## MnS2 (R-3m), sheet, 1 layer
r2SCAN+rVV10 results
valence band maximum below the vacuum level: 5.99 eV

## CrPS4 (C2/m), sheet, N = 2 layers
HSE06 hybrid DFT results
valence band maximum below the vacuum level: 6.60 eV

## ZrP2O6F2 (P-3m1), sheet, 1 layer
GGA-PBEsol results
valence band maximum below the vacuum level: 7.62 eV

## ordered In0.5Ga0.5N (Pmc2_1), (010) slab, 11.6 Å thick film
HSE06 hybrid DFT results
valence band maximum below the vacuum level: 5.30 eV

## AcSbOSe2 (P4/nmm), sheet, 1-layer slab
r2SCAN+D3(BJ) results
valence band maximum below the vacuum level: 5.13 eV

## ScWN3 (P21/m), (001) surface, 7.5 Å film
MS2 results
valence band maximum below the vacuum level: 5.43 eV

## BaAuBiSe3 (P2_1/m), (001) slab, 9.1 Å thick film
TASK results
valence band maximum below the vacuum level: 5.16 eV

## Mg2ZnO3 (P4/nmm), (100) slab, 9.0 Å thick film
GGA-PBEsol results
valence band maximum below the vacuum level: 4.55 eV

## MgPb3SnS5 (R3m), (11-20) slab, 4.0 Å thick film
TASK results
valence band maximum below the vacuum level: 4.99 eV

## monoclinic AlNbO4 (C2/m), (110) surface, 3.6 Å film
rVV10 results
valence band maximum below the vacuum level: 7.37 eV

## PbSnSe2 (R-3m), (11-20) slab, 4.3 Å thick film
DFT-LDA results
valence band maximum below the vacuum level: 4.87 eV

## ordered Hf0.5Ti0.5S2, sheet
GGA-PBEsol results
valence band maximum below the vacuum level: 5.98 eV